{"compound": "amorphous InGaZnO4", "system": "O atom (bonded to 1 In and 3 Ga at 1.87 to 2.21 Å), defect-free, quenched sample 4", "method": "r2SCAN meta-GGA", "remark": "such values missed their lab check; a learned potential made the glass", "¹⁷O quadrupole coupling C_Q (eQV_zz/h) [MHz]": 2.05, "ηQ": 0.28}